Simulation summary

[HSE06-D3(BJ)//r2SCAN+rVV10] Ge(100)-(2×1), with one Br on each dimer atom, etch step (*Ge)GeBr3 → *GeBr + GeBr2(g) (GeBr2 leaving; once the site has reacted with 2 Br2), 1.28 nm² cell (remark: r2SCAN+rVV10 missed its lab check on barriers; includes the strain of a crowded layer): activation energy = 0.35 eV
[RPBE//r2SCAN+rVV10] 2×1-reconstructed Si(001), otherwise H-terminated, reaction BH3(g) → BH2* + H* (dissociative adsorption) at the two atoms of one dimer (bare Ge and bare Ge), surface supercell of 2.36 nm² (remark: r2SCAN+rVV10 missed its lab check on barriers): surface reaction barrier from the adsorbed reactant, E_act = 0.09 eV, saddle-point energy relative to the separated reactants = -0.95 eV, reverse activation barrier Ea(rev) = 0.25 eV
[rev-vdW-DF2//r2SCAN+rVV10] (100) surface of HfF4 with one extra HfF4 unit, ligand transfer F* + Al(CH3)3 → CH3* + AlF(CH3)2, which hands CH3 to the added Hf atom (originally bonded to 6 F), cell area 1.52 nm² (remark: r2SCAN+rVV10 missed its lab check on barriers; a lower path may exist): forward activation barrier starting from the adsorbed reactant = 0.51 eV, transition-state energy vs. reactants at infinite separation = -0.67 eV, reverse reaction barrier with the products still adsorbed = 0.91 eV, overall activation barrier including product desorption (maximum energy increase from any state to a subsequent one) = 1.79 eV
[r2SCAN+rVV10] α-cristobalite SiO2(101) surface with a single-silanol density of 4.9 nm⁻², reaction O-SiH2(NEt2)* + H → O-SiH(NEt2)* + H2 (hydrogen abstraction by a radical; following O-H* + SiH2(NEt2)2 → O-SiH2(NEt2)* + HNEt2; the grafted Si is bonded to one O of the surface), surface supercell of 1.63 nm² (remark: not checked against measurements; no saddle was found): energy barrier measured from the start of the path = 0.00 eV, effective energy barrier including the desorption step (largest climb from any state to any later state) = 0.05 eV